Simulation summary

[r²SCAN+rVV10] H-passivated Si(111) (one H per top Si atom) in which 2.6 H/nm² have been swapped for I, simulation cell with a 1.15 nm² cross-section parallel to the surface (remark: from a provisional projection): mean I-Si ICOHP (added I bonded to 1 Si) = -5.21 eV, mean I-Si bond order ICOBI (added I bonded to 1 Si) = 0.92